Simulation summary

With MACE-MPA-0 (machine-learned potential), we obtain for tetragonal ScAlO₃ (space group P4/mbm, tetragonal) a bulk modulus K of 204 GPa. As measured, ScAlO3 (GdFeO3-type perovskite, Pnma) has a bulk modulus of 218 GPa (isothermal, from high-pressure compression).
Calculations on tetragonal La₂FeAlO₆ (space group P4/mmm, tetragonal) with MACE-MPA-0 (machine-learned potential) yield a bulk modulus K of 178 GPa.
Calculations on orthorhombic ErScC₄ (space group Pmmm, orthorhombic) with PET-OMat-S (machine-learned potential) yield a bulk modulus K of 171 GPa.
With SevenNet-0 (machine-learned potential), we obtain for TaNbW2 (space group F-43m) a bulk modulus K of 275 GPa.
Calculations on cubic CuAu₃ (space group Pm-3m, cubic) with EAM (force field) yield a bulk modulus K of 157 GPa.
Calculations on trigonal NbSiC₂ (space group P3m1, trigonal) with PET-MAD-S 1.6 (machine-learned potential) yield a bulk modulus K of 200 GPa.
With r2SCAN+D3(BJ), we obtain for wurtzite InSb a bulk modulus K of 44 GPa. In the lab, InSb (zincblende, F-43m) shows a bulk modulus of 45.6 GPa (ultrasonic).
With PET-OMat-S (machine-learned potential), we obtain for orthorhombic BiSbO₄ (space group Cmmm, orthorhombic) a bulk modulus K of 139 GPa.